First-principles data

Within hybrid DFT (HSE06), Ga on C's site in C [Fd-3m] (charge 0, spin 1/2, about C3v symmetry, nucleus: C with 3 C at 1.50 to 1.52 Å and 1 Ga at 1.78 Å, 2.92 Å from the atom with the most spin, mean of 3 alike) is found to have a principal ¹³C hyperfine value (smallest in size) of -2.61 MHz, a principal ¹³C hyperfine value (middle in size) of -2.84 MHz, a principal ¹³C hyperfine value (largest in size) of 11.9 MHz and a core-polarization part of the isotropic ¹³C hyperfine coupling of -5.18 MHz.
Within hybrid DFT (HSE06), a complex of a boron-for-silicon substitution and a boron-for-carbon substitution in 3C-SiC [F-43m] (3C polytype, charge -1, spin 1/2, about C3v symmetry, nucleus: C with 4 Si at 1.88 to 1.92 Å, 3.15 Å from the atom with the most spin, mean of 3 alike) is found to have a principal ¹³C hyperfine value (smallest in size) of 8.71 MHz, a principal ¹³C hyperfine value (middle in size) of 8.80 MHz, a principal ¹³C hyperfine value (largest in size) of 17.9 MHz and a core-polarization part of the isotropic ¹³C hyperfine coupling of -3.12 MHz.